crystal  symmetry  system  functional  remark  result
monoclinic P21/c ZrO2 with 6.25% cation-site Sc doping and 1.56% of O sites vacant for charge compensation  -  clamped to the polar phase's (111) plane at +2% biaxial strain, in its own lowest orientation, one quasi-random Zr30Sc2O63 cell  DFT (LDA)  not checked against measurements  calculated band gap Eg (counting any defect levels) 3.4 eV
bare NiAl(110)  -  C atom (bonded to O, and to Ni of the surface) of intact adsorbed CO, coverage 1.08 per nm²  PBEsol ΔSCF on r2SCAN+rVV10 geometries  not checked against measurements  C 1s binding energy shift relative to C bonded to O in gas-phase CO (work function of the adsorbate-free surface added) -5.37 eV
decomposition of surface-bound CH2OH to surface-bound CH2 and OH on silicon-terminated tetragonal MoSi2(112)  -  -  harmonic transition-state theory on rev-vdW-DF2  this method missed its lab check on barriers  base-10 logarithm of the forward reaction rate constant in s⁻¹ at 200 °C 3.2; base-10 logarithm of the forward reaction rate constant in s⁻¹ at 300 °C 4.8; base-10 logarithm of the forward reaction rate constant in s⁻¹ at 400 °C 5.9; log10 of the site-normalized backward rate constant in s⁻¹ at unit coverages, 300 °C -7.3
Bi substitutional at the Se site of freestanding single-layer 2H-MoSe2  -  -  dielectric-dependent range-separated hybrid r2SCAN  such values missed their lab check  (+1/0) charge transition level above the VBM 0.31 eV; (+1/0) charge transition level below the CBM 2.12 eV; ε(+1/0) vs. vacuum -5.67 eV; (0/-1) charge transition level above the VBM 1.12 eV; (0/-1) charge transition level below the CBM 1.31 eV; ε(0/-1) vs. vacuum -4.86 eV
the gas-phase reaction Al(NEt2)3 → Al(NEt2)2 + NEt2  -  -  PBE0-D3(BJ)  not checked against measurements  DH_298 (bond dissociation enthalpy) 362.0 kJ mol⁻¹; ΔrS(298 K, 1 bar) 211 J/(mol K)
gas-phase dissociation SiCpH3⁺ → SiCpH2⁺ + H  -  -  ωB97M-V//ωB97X-D3(BJ)  not checked against measurements  dissociation energy D_0 1.77 eV
gas-phase protolysis Rh(acac)3 + HCl → Rh(acac)2Cl + Hacac  -  Hacac: acetylacetone (enol), acac: acetylacetonate  transition-state theory with Eckart tunneling on r2SCAN-D4//ωB97X-D3(BJ)  the same calculation in ωB97M-V missed its lab check on rates  log10 of the high-pressure-limit rate constant (cm³ molecule⁻¹ s⁻¹) at 100 °C -25.8; log10 of the high-pressure-limit rate constant (cm³ molecule⁻¹ s⁻¹) at 200 °C -23.1; log10 of the high-pressure-limit rate constant (cm³ molecule⁻¹ s⁻¹) at 300 °C -21.3; log10 of the high-pressure-limit rate constant (cm³ molecule⁻¹ s⁻¹) at 400 °C -20.1
zinc-blende SiGe  F-43m  Pd on Si's site, an ordered alloy, net spin 0 μB at charge 0 and 1 μB at charge -1  HSE06 + one-dimensional multiphonon theory  the same atoms are lower as another defect; the spin is unsure; from an extrapolated curve; such values missed their lab check badly, and real capture can be far faster  electron trapping cross-section at 300 K, direct multiphonon mechanism, trap charge 0 before capture 3e-18 cm²; electron trapping cross-section at 150 K, direct multiphonon mechanism, trap charge 0 before capture 9.4e-20 cm²; electron trapping cross-section at 450 K, direct multiphonon mechanism, trap charge 0 before capture 1.3e-17 cm²; direct multiphonon rate coefficient for electron capture at T = 300 K into the defect with initial charge q = 0 6.1e-11 cm³/s; thermal activation energy of σn near 300 K, electron capture at q = 0 0.11 eV